DFT results

Q: What does TASK on r2SCAN+rVV10 geometries give for a short-circuited W(110)/Hf0.5Zr0.5O2(001)/W(110) capacitor with a polar Pca2_1 film (8 cation planes thick, ordered alloy, bcc W strained to fit the film, abrupt single-domain model, polarization counted from cubic fluorite, with Mo in place of all the outermost cations and 1 O added for each outermost cation at its top interface, polarized away from the top interface) (remark: not checked against measurements; sensitive to spin)?
A: The shift of the top interface's electron barrier from the stoichiometric interface's is 0.76 eV.

Q: What does PBEsol on r2SCAN+rVV10 geometries give for a short-circuited TiN(111)/Al0.67Sc0.33N(0001)/TiN(111) capacitor with a wurtzite film and Ti-terminated electrodes (8 cation planes thick, ordered alloy with zigzag chains of the rarer cation, rock-salt TiN strained to fit the film, single domain, with 1/3 O added for each outermost cation at its top interface, polarized away from the top interface) (remark: not checked against measurements; the electrode is strained by up to 5.6%; an interface reacted; sensitive to spin; carriers spilled into the film in r2SCAN+rVV10, so barriers and fields reflect a pinned band edge, not the interface)?
A: The shift of the top interface's electron barrier from the stoichiometric interface's is -0.86 eV.

Task: estimate the TASK on r2SCAN+rVV10 geometries result for a short-circuited Ru(0001)/Hf0.5Zr0.5O2(111)/Ru(0001) capacitor with a polar Pca2_1 film (6 cation planes thick, ordered alloy, hcp Ru strained to fit the film, abrupt single-domain model, polarization counted from cubic fluorite, with Mo in place of all the outermost cations and 1 O added for each outermost cation at its top interface, polarized away from the top interface) (remark: not checked against measurements).
Answer: shift of the top interface's electron barrier from the stoichiometric interface's 0.80 eV

Q: What does r2SCAN+rVV10 give for a shorted capacitor of wurtzite AlN (0001) between Pt(111) electrodes (8 cation planes thick, fcc Pt strained to fit the film, abrupt single-domain model, with 1 N removed and 1 O added for each outermost cation at its top interface, polarized toward the top interface) (remark: not checked against measurements; an electrode reconstructed; an electrode reconstructed in the reference capacitor)?
A: The shift of the top interface's electron barrier from the stoichiometric interface's is -2.74 eV.

Q: What does PBEsol on r2SCAN+rVV10 geometries give for the short-circuited TiN(111)/Pca2_1-Hf0.5Zr0.5O2(001)/TiN(111) heterostructure with each electrode terminated by its Ti plane (8 cation planes thick, ordered alloy, rock-salt TiN strained to fit the film, abrupt single-domain model, polarization counted from cubic fluorite, with 1/2 H added for each outermost cation at its top interface, polarized away from the top interface) (remark: not checked against measurements; the film became distorted at an interface; the reference film became distorted at an interface)?
A: The shift of the top interface's electron barrier from the stoichiometric interface's is 0.08 eV.

Q: What does LDA on r2SCAN+rVV10 geometries give for a short-circuited Ru(0001)/ZrO2(111)/Ru(0001) capacitor with a polar Pca2_1 film (6 cation planes thick, hcp Ru strained to fit the film, abrupt single-domain model, polarization counted from cubic fluorite, with 1/2 O added for each outermost cation at its top interface, polarized toward the top interface) (remark: not checked against measurements)?
A: The shift of the top interface's electron barrier from the stoichiometric interface's is 0.32 eV.

Task: estimate the PBEsol on r2SCAN+rVV10 geometries result for FE Hf0.5Zr0.5O2(111) (Pca2_1) between (111)-oriented iridium plates with no voltage across them (6 cation planes thick, ordered alloy, fcc Ir strained to fit the film, abrupt single-domain model, polarization counted from cubic fluorite, with 1 O added for each outermost cation at its top interface, polarized away from the top interface) (remark: not checked against measurements).
Answer: shift of the top interface's electron barrier from the stoichiometric interface's 0.97 eV

Task: estimate the RPBE on r2SCAN+rVV10 geometries result for a (001)-oriented polar orthorhombic Hf0.5Zr0.5O2 film (space group Pca2_1) between two short-circuited RuAl(110) electrodes (8 cation planes thick, ordered alloy, CsCl-type RuAl strained to fit the film, abrupt single-domain model, polarization counted from cubic fluorite, with 1 O removed for each outermost cation at its top interface, polarized away from the top interface) (remark: not checked against measurements).
Answer: shift of the top interface's electron barrier from the stoichiometric interface's -0.13 eV

Task: estimate the PBEsol on r2SCAN+rVV10 geometries result for a shorted capacitor of polar (Pca21) Hf0.5Zr0.5O2 (001) between Ta-ended TaN(111) electrodes (8 cation planes thick, ordered alloy, rock-salt TaN strained to fit the film, abrupt single-domain model, polarization counted from cubic fluorite, with 1/2 N added for each outermost cation at its top interface, polarized away from the top interface) (remark: not checked against measurements; an electrode reconstructed; an electrode reconstructed in the reference capacitor).
Answer: shift of the top interface's electron barrier from the stoichiometric interface's 0.03 eV

Task: estimate the LDA on r2SCAN+rVV10 geometries result for a short-circuited W(110)/ZrO2(001)/W(110) capacitor with a polar Pca2_1 film (8 cation planes thick, bcc W strained to fit the film, abrupt single-domain model, polarization counted from cubic fluorite, with 1/2 H added for each outermost cation at its top interface, polarized away from the top interface) (remark: not checked against measurements).
Answer: shift of the top interface's electron barrier from the stoichiometric interface's -0.02 eV

Task: estimate the r2SCAN+rVV10 result for the short-circuited Pt/BaTiO3/Pt heterostructure (tetragonal P4mm film, all layers (001)-oriented) (17 cation planes thick, ending in TiO2, fcc Pt strained to fit the film, abrupt single-domain model, with Al in place of all the outermost cations at its top interface, polarized toward the top interface, reached by spontaneous reversal from the opposite polarity) (remark: not checked against measurements; carriers spilled into the film in r2SCAN+rVV10, so barriers and fields reflect a pinned band edge, not the interface; carriers spilled into the film in r2SCAN+rVV10, so barriers and fields reflect a pinned band edge, not the interface in the reference capacitor).
Answer: shift of the top interface's electron barrier from the stoichiometric interface's (with the stoichiometric capacitor polarized the opposite way) -0.50 eV

Task: estimate the TASK on r2SCAN+rVV10 geometries result for a wurtzite Al0.67Sc0.33N(0001) capacitor with Ru(0001) electrodes under short-circuit boundary conditions (8 cation planes thick, ordered alloy with zigzag chains of the rarer cation, hcp Ru strained to fit the film, abrupt single-domain model, with 1 N added for each outermost cation at its top interface, polarized toward the top interface) (remark: not checked against measurements).
Answer: shift of the top interface's electron barrier from the stoichiometric interface's 0.29 eV

Q: What does LDA on r2SCAN+rVV10 geometries give for a short-circuited Ru(0001)/HfO2(111)/Ru(0001) capacitor with a polar Pca2_1 film (6 cation planes thick, hcp Ru strained to fit the film, abrupt single-domain model, polarization counted from cubic fluorite, with 1/2 O removed for each outermost cation at its top interface, polarized away from the top interface) (remark: not checked against measurements)?
A: The shift of the top interface's electron barrier from the stoichiometric interface's is -0.17 eV.

Task: estimate the LDA on r2SCAN+rVV10 geometries result for the short-circuited CoSi2/o-Hf0.5Zr0.5O2/CoSi2 heterostructure (polar Pca2_1 phase, Si-terminated electrodes, all layers (001)-oriented) (8 cation planes thick, ordered alloy, fluorite-type CoSi2 strained to fit the film, abrupt single-domain model, polarization counted from cubic fluorite, with 1/2 N added for each outermost cation at its top interface, polarized toward the top interface) (remark: not checked against measurements; the electrode is strained by up to 5.1%).
Answer: shift of the top interface's electron barrier from the stoichiometric interface's -0.48 eV

Task: estimate the PBEsol on r2SCAN+rVV10 geometries result for a shorted capacitor of wurtzite Al0.67Sc0.33N (0001) between Mo(110) electrodes (8 cation planes thick, ordered alloy with zigzag chains of the rarer cation, bcc Mo strained to fit the film, abrupt single-domain model, with 1/3 N removed for each outermost cation at its top interface, polarized away from the top interface) (remark: not checked against measurements).
Answer: shift of the top interface's electron barrier from the stoichiometric interface's -0.20 eV

Task: estimate the LDA on r2SCAN+rVV10 geometries result for FE Hf0.5Zr0.5O2(111) (Pca2_1) between (111)-oriented rhodium plates with no voltage across them (6 cation planes thick, ordered alloy, fcc Rh strained to fit the film, abrupt single-domain model, polarization counted from cubic fluorite, with 1/2 O removed and 1/2 F added for each outermost cation at its top interface, polarized toward the top interface) (remark: not checked against measurements).
Answer: shift of the top interface's electron barrier from the stoichiometric interface's -0.16 eV

Task: estimate the r2SCAN+rVV10 result for the short-circuited IrO2(100)/Pca2_1-Hf0.5Zr0.5O2(001)/IrO2(100) heterostructure with each electrode terminated by its O plane (8 cation planes thick, ordered alloy, rutile IrO2 strained to fit the film, abrupt single-domain model, polarization counted from cubic fluorite, with 1 O added for each outermost cation at its top interface, polarized toward the top interface) (remark: not checked against measurements; carriers spilled into the film in r2SCAN+rVV10, so barriers and fields reflect a pinned band edge, not the interface; the reference film became distorted at an interface).
Answer: shift of the top interface's electron barrier from the stoichiometric interface's 3.29 eV

Q: What does RPBE on r2SCAN+rVV10 geometries give for the short-circuited RuO2(100)/Pca2_1-Hf0.5Zr0.5O2(001)/RuO2(100) heterostructure with each electrode terminated by its O plane (8 cation planes thick, ordered alloy, rutile RuO2 strained to fit the film, abrupt single-domain model, polarization counted from cubic fluorite, with 1/2 O added for each outermost cation at its top interface, polarized away from the top interface) (remark: not checked against measurements; sensitive to spin; the film became distorted at an interface; sensitive to spin in the reference capacitor; the reference film became distorted at an interface)?
A: The shift of the top interface's electron barrier from the stoichiometric interface's is 0.37 eV.

Q: What does RPBE on r2SCAN+rVV10 geometries give for a short-circuited Mo(110)/ZrO2(001)/Mo(110) capacitor with a polar Pca2_1 film (8 cation planes thick, bcc Mo strained to fit the film, abrupt single-domain model, polarization counted from cubic fluorite, with 1/2 O removed for each outermost cation at its top interface, polarized toward the top interface) (remark: not checked against measurements)?
A: The shift of the top interface's electron barrier from the stoichiometric interface's is -0.32 eV.

Task: estimate the r2SCAN+rVV10 result for a short-circuited Mo(110)/Hf0.5Zr0.5O2(001)/Mo(110) capacitor with a polar Pca2_1 film (8 cation planes thick, ordered alloy, bcc Mo strained to fit the film, single domain, polarization counted from cubic fluorite, with Ge in place of all the outermost cations at its top interface, polarized toward the top interface) (remark: not checked against measurements; an interface reacted).
Answer: shift of the top interface's electron barrier from the stoichiometric interface's -0.45 eV

Q: What does LDA on r2SCAN+rVV10 geometries give for a short-circuited Mo(110)/HfO2(001)/Mo(110) capacitor with a polar Pca2_1 film (8 cation planes thick, bcc Mo strained to fit the film, abrupt single-domain model, polarization counted from cubic fluorite, with 1/2 N added for each outermost cation at its top interface, polarized toward the top interface) (remark: not checked against measurements)?
A: The shift of the top interface's electron barrier from the stoichiometric interface's is -0.49 eV.

Task: estimate the RPBE on r2SCAN+rVV10 geometries result for a shorted MIM capacitor with a wurtzite Al0.67Sc0.33N(0001) dielectric and W(110) electrodes (8 cation planes thick, ordered alloy with zigzag chains of the rarer cation, bcc W strained to fit the film, abrupt single-domain model, with 1/3 N added for each outermost cation at its top interface, polarized away from the top interface) (remark: not checked against measurements).
Answer: shift of the top interface's electron barrier from the stoichiometric interface's 0.23 eV